formula & space group & system & method & result \\
\hline
VO2(ClO2) & P21 & - & r2SCAN, of the electrons alone, at long wavelengths & birefringence 0.473; refractive index 2.135 \\
KLi$_2$PS$_4$ & I$\bar{4}$2m, tetragonal & wavelength: 1064 & crystal optics for second-harmonic generation (r2SCAN's bands, shifted to HSE06's gap) & birefringence at 1064 nm 0.004 \\